Calculated properties

Q: What does DFT-r2SCAN give for Ti$_2$NP (P6$_3$/mmc)?
A: The volume is 12.1 A^3/atom.

Q: What does PET-OMat-S (machine-learned potential) give for Y2RuNiZn (Imm2)?
A: The volume is 19.3 A^3/atom.

Q: What does DFT (LDA) give for Pd$_2$ScY (Fm-3m)?
A: The volume is 18.5 A^3/atom.

Q: What does DFT-r2SCAN give for Ca$_3$SSe$_2$ (P-3m1)?
A: The unit cell dimension a is 4.145 Å, the c is 10.16 Å, the volumetric mass density is 3.408 g/cm³, the mean nearest-neighbour distance is 2.921 Å, the minimum distance from Se to its nearest neighbors is 2.954 Å and the maximum distance from Se to its first-shell neighbors is 2.955 Å.

Task: estimate the DFT-PBEsol result for CaIrSn (P4/nmm) (at 6 GPa).
Answer: lowest zone-center optical phonon frequency (negative if imaginary) 91.62 cm-1

Q: What does DFT-HSE06 give for Na$_3$Fr$_2$I$_2$Br$_3$ (C2/m)?
A: The CBM effective mass is 0.32 m_0.

Task: estimate the DFT-PBEsol result for Sc$_6$As$_2$PSb$_3$ (C2/m).
Answer: volume 21.7 A^3/atom

Task: estimate the DFT-HSE06 result for Mg$_4$P$_2$O (I4/mmm).
Answer: lowest zone-center optical phonon frequency (negative if imaginary) 119.7 cm-1

Q: What does SCAN give for Z-phase CrTaN?
A: The electronic DOS in a window of about ±0.2 eV centered on the Fermi energy is 0.340 states/eV per atom.

Task: estimate the DFT-r2SCAN result for GaInZnSe$_2$STe (P1).
Answer: average high-frequency dielectric constant 6.856 and directionally averaged long-wavelength refractive index 2.619

Q: What does DFT-PBEsol give for VTi$_2$Si$_2$Ge (Cmmm)?
A: The ρ(300 K) is 55.0 uOhm cm.

Q: What does WC give for BaTeSe$_2$ (P4mm) (biaxial ε$_∥$ = +2%, (001) plane)?
A: The total energy per atom referenced to zero strain is 11.02 meV/atom and the mean in-plane stress σ$_∥$ (positive = tensile) is 2.671 GPa.

Q: What does MACE-MPA-0+D3(BJ) (machine-learned potential) give for Cd$_2$AgCuBa$_2$S$_5$ (Cm)?
A: The volume is 23.3 A^3/atom.

Task: estimate the MACE-MPA-0 (machine-learned potential) result for Ge$_3$C (R-3m) (biaxial ε$_∥$ = +0.8%, (0001) plane).
Answer: total energy per atom referenced to zero strain 0.756 meV/atom and mean in-plane stress σ$_∥$ (positive = tensile) 0.887 GPa

Task: estimate the DFT-HSE06 result for Hg$_3$K$_6$O (C2/m).
Answer: calculated E$_g$ 0.00 eV

Task: estimate the PET-OMat-S (machine-learned potential) result for SrBaNI (P-6m2).
Answer: lowest zone-center optical phonon frequency (negative if imaginary) 30.93 cm-1, average lattice thermal conductivity at room temperature 1.323 W m⁻¹ K⁻¹, basal-plane (⊥ c) lattice thermal conductivity at room temperature 1.607 W m⁻¹ K⁻¹, c-axis κ$_{lat}$ at room temperature 0.755 W m⁻¹ K⁻¹ and mean phonon thermal conductivity κ$_{ph}$ at room temperature, excluding phonon-isotope scattering 1.324 W m⁻¹ K⁻¹

Task: estimate the DFT-r2SCAN result for InTi$_4$O$_2$S (P-6m2).
Answer: formation energy from the elements -1.70 eV/atom

Task: estimate the MACE-MPA-0+D3(BJ) (machine-learned potential) result for Zn$_6$SeTe$_5$ (R3) (remark: without LO-TO splitting).
Answer: highest Γ-point phonon frequency 199 cm-1

Task: estimate the HISS+SOC result for AlZnYLa (Imm2).
Answer: calculated E$_g$ 0.00 eV

Task: estimate the DFT (LDA) result for Cs$_2$TeCl$_4$I$_2$ (I4/mmm) (under 4.5 GPa).
Answer: volume 28.8 A^3/atom

Task: estimate the DFT-PBEsol result for ordered Zr$_{1.5}$Ti$_{0.5}$N (Amm2).
Answer: electronic DOS in a window of about ±0.4 eV centered on the Fermi energy 0.541 states/eV per atom, G$_{Hill}$ 105.0 GPa, VRH Young's modulus 266.6 GPa, maximum zone-centre phonon frequency ω$_{max}$ of the modelled cell 567.8 cm-1, mixing energy relative to Zr$_2$N and Ti$_2$N in the Pnnm structure 33.79 meV/atom and Poisson's ratio (Voigt–Reuss–Hill average) 0.269

Q: What does rev-vdW-DF2 give for ordered RuNiGe$_{0.5}$Si$_{0.5}$ (P4mm) (cell parameters taken from Pt$_2$Ni$_2$GeSi)?
A: The electronic DOS in a window of about ±0.2 eV centered on the Fermi energy is 1.193 states/eV per atom, the spin polarization around the Fermi energy is -20.16 % and the largest atomic spin magnetic moment is 0.706 μB.

Q: What does DFT-r2SCAN give for LaHTe$_2$ (P2$_1$/m)?
A: The average distance from the Te site to the atoms in its nearest-neighbour shell is 2.924 Å.

Q: What does MACE-MPA-0 (machine-learned potential) give for Pb$_3$C$_2$Ge (Imm2)?
A: The lowest zone-center optical phonon frequency (negative if imaginary) is 48.55 cm-1.

Q: What does DFT-r2SCAN give for SnSi$_6$C (P-42m)?
A: The formation energy from the elements is 0.31 eV/atom.

Q: What does DFT-HSE06 give for InZn$_3$Ba (I4mm)?
A: The lowest zone-center optical phonon frequency (negative if imaginary) is 41.86 cm-1.

Q: What does PET-OMat-S (machine-learned potential) give for ordered Hf$_{0.5}$Ti$_{0.5}$Ge$_2$ (Amm2)?
A: The volume is 17.3 A^3/atom.

Q: What does PET-OMAD-S (machine-learned potential) give for Ti3Au2Ga (P4/mmm)?
A: The formation energy from the elements is -0.46 eV/atom.

Task: estimate the WC result for TaGaO$_4$ (F-43m).
Answer: volume 25.4 A^3/atom

Task: estimate the DFT-PBEsol result for CuSrSb (P-6m2).
Answer: bulk modulus 55 GPa

Q: What does DFT-PBEsol give for Hf2TiVN2 (Pm)?
A: The calculated E$_g$ is 0.00 eV.

Q: What does PBEsol+D3 give for ordered MgS$_{0.8}$Se$_{0.2}$ (R3m)?
A: The formation energy from the elements is -1.45 eV/atom.